Simulation summary

crystal, symmetry, system, method, result, experiment
3R-MoTe2, R3m, -, GLLB-SC, CBM effective mass 0.55 mₑ, -
Ti6SeS5, P-6m2, -1.5% biaxial strain in the (0001) plane, PBEsol, "near-Fermi-level density of states (DOS, window half-width ≈ 0.4 eV) 0.501 states/eV per atom; energy difference ΔE with respect to the unstrained lattice 5.523 meV/atom; average in-plane stress (tensile positive) -3.897 GPa", -
cobalt dioxide (CoO2), -, "2D form, +1.6% uniaxial strain in its plane, at right angles to a shortest lattice vector", PBEsol, mean NN distance 1.861 Å; geometric thickness (center to center of the outermost atoms) 1.853 Å; shortest O–X distance (X in the first shell) 1.861 Å; longest center-to-vertex distance in the O coordination polyhedron 1.873 Å; lateral strain ε_lat (in-plane) -0.536 %, -
Pd4Al3Sn, R3, on the lattice of Pd4Al3Ge, PBE, calculated Eg 0.00 eV, -
Sr4FeNbO8, Cmmm, -, PBE+U, mean atomic volume 14.6 Å3/atom, -
Cr2Ti2Bi2O11, "C2/m, no. 12", -, PBE+U, a 14.60 Å; lattice constant b 3.825 Å; length of lattice vector c 10.15 Å; conventional unit cell angle β 132.7 deg, -
In, P63/mmc, -, PBEsol, D_calc 7.529 g/cm3; mean NN distance 3.261 Å; a 3.261 Å; length of lattice vector c 11.00 Å; average distance from the In site to its 12 nearest neighbors 3.297 Å, "In (distorted ccp, I4/mmm): density = 7.31 g/cm³"
TiMoN2, P3m1, -, PBEsol, "near-Fermi-level density of states (DOS, window half-width ≈ 0.4 eV) 0.401 states/eV per atom", -